Computed values

Compound, Space group, Case, Method, Result
Co6Al19 intermetallic, C2/m, -, r²SCAN, cell volume per atom 14 Å³ per atom
Mg3Ag2 intermetallic, I4/mmm, non-spin-polarized, r²SCAN, cell volume per atom 19 Å³ per atom
CrNi2Ir intermetallic, Pmmn, -, r²SCAN, cell volume per atom 12 Å³ per atom
VSnInNa3O6, C2, start: HSE06, G0W0 from HSE06, bandgap from single-shot GW on top of HSE06 1.93 eV; smallest same-spin direct gap from G0W0 on top of HSE06 2.04 eV; spin splitting of the conduction band edge (HSE06+G0W0) 0.00 eV; exchange splitting of the valence band maximum from G0W0 on top of HSE06 0.00 eV
K4LiBi11Fe12O38, F-43m, -, "r2SCAN+rVV10, by a search for non-collinear orders", total magnetization from a noncollinear calculation 0.00 μB per formula unit
calcium scandium silicide (CaSc2Si2), Cmmm, -, r²SCAN, ΔHf -0.6 eV per atom
tetragonal V2FeO4, -, -, r2SCANh, theoretical E_gap 1.2 eV
Mn3Pd, R-3m, -, r²SCAN, compression modulus 104 GPa
Ba3B2Te6, R-3c, -, HSE, theoretical E_gap 2.4 eV
zinc molybdenum oxide (Zn2MoO5), C2, -, r²SCAN, compression modulus 131 GPa
Zr3Ti2Mn3 intermetallic, R3m, -, r²SCAN, maximum atomic magnetic moment μ_max 3.32 Bohr magnetons; magnetization 0.12 T; Fermi-level spin polarization magnitude 13 %
ordered Ta0.5Nb0.5Sb, P2_1/m, -, r2SCAN+rVV10, ρ 10.16 g/cm3; decomposition energy (negative if stable) 74 meV atom⁻¹; cohesive energy per atom 5.40 eV per atom; electronic DOS g(EF) 0.36 per eV per atom
LiSnPS, Pca21, -, r²SCAN, ΔHf -0.7 eV per atom
CoRhBi2 intermetallic, Pmm2, "double counting: fixed, bands: r2scan, kelvin: 600", r2SCAN+DMFT at 600 K with a fixed double counting, "DMFT magnetic-ion character of the band-edge states (lesser of the two edge values, 0 if there is no gap or a broad band defines it) 0.00 %"
In2MoO6, Pbcn, -, r²SCAN, theoretical E_gap 2.3 eV
PtVSbS6, P2/m, -, HSE06+D3, theoretical E_gap 1.2 eV